First-principles data

We ran DD-RSH-CAM on a Hf substitutional on Ga in zinc blende gallium phosphide (F-43m, No. 216) and found that its nearest-neighbour Hf–P distance, charge state +1 is 2.46 Å, its distance of the Hf atom from the lattice site, charge +1 is 0.13 Å, its nearest-neighbour Hf–P distance, charge state 0 is 2.46 Å, its distance of the Hf atom from the lattice site, charge 0 is 0.02 Å, its nearest-neighbour Hf–P distance, charge state -1 is 2.45 Å and its distance of the Hf atom from the lattice site, charge -1 is 0.06 Å.